| formula | symmetry | system | theory | result |
|---|---|---|---|---|
| TlCs4Cl5 | I4, No. 79 | uniaxial strain ε = -1.2% along [100] | DFT-PBEsol | total (electronic + ionic) dielectric constant 8.6 |
| Sr4AsBiO | I4mm, No. 107 | - | hybrid DFT (HSE06) | calculated E_gap 1.68 eV |